Computed values

According to PBEsol on HSE06 geometries, the H–F complex (H(i)–F(i)) in monoclinic HfO2 [#14] (charge -1, spin 1/2, about C1 symmetry, nucleus: Hf with 7 O at 2.07 to 2.25 Å, 3.19 Å from the atom with the most spin) (remark: hardly checked against measurements for such a metal; this charge is never the stable one; the orbital term is left out, and may be large; the isotropic part lacks core polarization) has an isotropic hyperfine coupling constant of ¹⁷⁷Hf of -10.6 MHz and a dipolar ¹⁷⁷Hf hyperfine coupling constant T (A∥ = a_iso + 2T) of 5.21 MHz.

According to r2SCAN-D4//ωB97X-D3(BJ), the gas-phase DI channel e⁻ + Nb(SiH3)Cl4 → 2e⁻ + Nb(SiH3)Cl3⁺ + Cl (remark: not checked against measurements) has a thermodynamic energy threshold E_thr at 0 K of 11.02 eV.

At the r2SCAN+rVV10 level, a shorted capacitor of tetragonal (P4mm) BaTiO3 (001) between RuO2-ended SrRuO3(001) electrodes (13 cation planes thick, ending in BaO, cubic perovskite SrRuO3 strained to fit the film, abrupt single-domain model, at the interface that the polarization points away from) (remark: not checked against measurements) shows a N_contacts/A for Ba(film)–Ru(electrode) of 25.4 per nm², a shortest Ba(film)–Ru(electrode) distance of 3.44 Å, an average contact length d_avg from barium in the film to ruthenium in the electrode of 3.44 Å, a N_contacts/A for Ba(film)–Sr(electrode) of 6.4 per nm², a shortest Ba(film)–Sr(electrode) distance of 3.96 Å and an average contact length d_avg from barium in the film to strontium in the electrode of 3.96 Å.

At the rev-vdW-DF2 level, Mo(NH)I2* → MoI2* + NH* on the Mo/N-terminated β-Mo2N(001) surface (remark: this method puts whole depositions too far uphill; the program warned about an electronic state) shows a reaction energy relative to isolated adsorbed species, without coadsorbate interactions of 0.04 eV.

According to r2SCAN+rVV10, a single Li adatom on free-standing monolayer h-BN with an H-terminated six-atom ring vacancy (6 rim atoms, one H each) (at its final position after adsorption) has a QTAIM charge of Li of 0.35 e, a Hirshfeld magnetic moment of Li of 0.58 μ_B, a total spin magnetic moment of 1 μ_B and a closest Li–N distance of 2.19 Å.

According to r2SCAN-D4//ωB97X-D3(BJ), the gas-phase dissociative ionization e⁻ + AlFCl2 → AlCl2⁺ + F + 2 e⁻ (remark: not checked against measurements) has a thermodynamic energy threshold E_thr at 0 K of 14.42 eV.

At the DD-RSH-CAM level, a Co-on-In substitution in InSb (remark: a further charge may be stable; this method missed its lab check) shows a most positive stable charge state of 0.00 e and a lowest stable charge state of -1 e.

According to DD-r2SCAN, interstitial N in beta-Ga2O3 [C2/m] (net spin 1 μB at charge +2 and 2 μB at charge +1, in a metastable form at charge +2) (remark: such values missed their lab check) has a ΔE_rel at q = +2, initial geometry q = +1 of 1.79 eV, a dimensionless Huang–Rhys coupling constant S for the defect relaxing in charge state +2 from its charge +1 geometry of 67, an effective phonon frequency ħΩ for charge state +2 in the +2/+1 configuration coordinate diagram of 24 meV, a ΔE_rel at q = +1, initial geometry q = +2 of 1.84 eV, a dimensionless Huang–Rhys coupling constant S for the defect relaxing in charge state +1 from its charge +2 geometry of 65 and an effective phonon frequency ħΩ for charge state +1 in the +2/+1 configuration coordinate diagram of 25 meV.